Computed values

compound; space group; system; functional; remark; result
Pd6AgZn2 intermetallic; #69; (001) surface, 12.0 Å film; SOGGA; -; surface formation energy 1.89 J m-2
Sn3AsTe2; #2; P_Te, 1 in 12; HSE06; -; density of states N(E) averaged over approximately EF ± 0.4 eV 0.398 states/eV per atom
Li2InSbSe4(100) slab; #119; 5.6 Å film; r²SCAN; -; valence band maximum below the vacuum level 5.05 eV
Li2PbGeSe4(100) slab; #121; 10.3 Å film; HSE06; -; surface formation energy 0.30 J m-2
Sb3AsSe6; #11; 2D sheet, 2 layers; rVV10; -; valence band maximum below the vacuum level 5.02 eV
NbCuAl2 intermetallic; #123; Va_Cu⁰, 32-atom cell, from the pure elements; HSE06; doubtful: it includes the strain energy of another functional's geometry; defect formation energy 1.80 eV
PdNiGeSi; Pmn21; -; PBEsol; -; cell volume per atom 13.9 Å³ per atom
Sr3AsSb; #59; -; HSE06; -; cell volume per atom 35.7 Å³ per atom